Simulation summary

r²SCAN run on a Ge vacancy near the interface of SiO2 on relaxed Si0.25Ge0.75(001), 3.3 Å into the Si0.25Ge0.75 from interface 2, at a site bonded to 3 Ge + 1 Si (remark: one site in one model; one charge is only metastable; a nearby site is lower; a lower state of another sort isn't counted; the same calculation in HSE06 missed its lab check) finished: transition level above valence band of Si0.25Ge0.75 (+1/0) = -0.38 eV, transition level above valence band of Si0.25Ge0.75 (0/-1) = -0.03 eV, transition level above valence band of Si0.25Ge0.75 (-2/-3) = 0.82 eV